ordered Sc$_{0.5}$In$_{0.25}$Al$_{0.25}$N (P2/m)
functional: mBJ
calculated bandgap: 2.26 eV

Ni4GeSi3 (R3), -2.4% biaxial strain in the (0001) plane
functional: PET-OMat-S (machine-learned potential)
ΔE vs. the undeformed cell: 7.811 meV/atom
mean in-plane normal stress in the tension-positive convention: -4.472 GPa

BaSrHfTiO6 (F-43m)
functional: PBEsol+U
mean atomic volume: 13.2 A^3/atom

VMoN$_2$ (P4/mmm)
functional: WC
remark: doubtful
total magnetic moment per atom: 0.10 Bohr magnetons per atom